Calculated properties

[PBEsol] SrLa2SnO6 in R3, R3 order with 71% unlike pairs (remark: doubtful: a label or description may not fit the structure that was computed): cell volume per atom = 16 Å³ per atom
[HSE06] BaPt2P in I41/amd: cell volume per atom = 26 Å³ per atom